First-principles data

Pt1 S4 Sn1 in P3m1
functional: optB88-vdW
remark: doubtful: it includes the strain energy of another functional's geometry
formation energy from the elements: -0.46 eV/atom

MnMgOS in Cm
functional: PBE
formation energy from the elements: -1.30 eV/atom

Ge1 Si5 Ta1 W2 in Cm
functional: PBE
formation energy from the elements: -0.29 eV/atom

As2 In1 Ti1 in P3m1
functional: PBE
formation energy from the elements: -0.21 eV/atom

K1 La1 O6 Zr2 in Fm-3m
functional: MACE-MPA-0 (machine-learned potential)
formation energy from the elements: -3.19 eV/atom

C1 N3 Nb2 Ta2 in Cm
functional: PET-MAD-S 1.6 (machine-learned potential)
formation energy from the elements: -1.08 eV/atom

YLaTaNbO8 in P2
functional: r2SCAN
formation energy from the elements: -3.53 eV/atom

SrCaNb2O6 in P4/mmm
functional: r2SCAN
remark: doubtful: it includes the strain energy of another functional's geometry
formation energy from the elements: -3.08 eV/atom

Al1 As1 Ga1 In2 P3 in Cm
functional: r2SCAN
formation energy from the elements: -0.48 eV/atom

P1 Pb1 Sr1 in P-6m2
functional: PBEsol
formation energy from the elements: -0.50 eV/atom

Al1 C4 Si1 Ta6 in P-6m2
functional: r2SCAN
formation energy from the elements: -0.63 eV/atom

Ge3 Ru4 Si1 in R3
functional: optB88-vdW
remark: doubtful: it includes the strain energy of another functional's geometry
formation energy from the elements: -0.27 eV/atom

Ge1 Sb8 Si5 in Cc
functional: PET-MAD-S 1.6 (machine-learned potential)
formation energy from the elements: 0.31 eV/atom

Ag1 Au2 Ga1 in P-6m2
functional: SevenNet-l3i5 (machine-learned potential)
remark: doubtful: it relaxed to a cell whose proportions differ from the given one's by over 8%
formation energy from the elements: -0.10 eV/atom

Hf1 N3 Ti1 Zr1 in P3m1
functional: SevenNet-0 (machine-learned potential)
formation energy from the elements: -1.75 eV/atom

Hf2 S1 Se2 Te1 in P3m1
functional: rev-vdW-DF2
formation energy from the elements: -1.36 eV/atom